Simulation summary

hybrid DFT (HSE06) predicts that Ga₅As₃Te₃ [No. 25] has a computed least direct gap of 0.41 eV and a computed band gap with spin-orbit coupling of 0.36 eV.
hybrid DFT (HSE06) gives CuTa3O8 [P21/c] a computed least direct gap of 2.35 eV and a computed band gap with spin-orbit coupling of 2.21 eV.
hybrid DFT (HSE06) gives Ba₃ZnNb₂O₉ (barium zinc niobium oxide) [No. 164] a computed least direct gap of 4.57 eV and a computed band gap with spin-orbit coupling of 4.33 eV.
HSE06+D3 predicts that AlSe (aluminum selenide) [No. 166] has a computed least direct gap of 2.93 eV, a computed band gap with spin-orbit coupling of 1.62 eV, a density of 3.67 g/cm³ and an energy above competing phases of 46 meV/atom.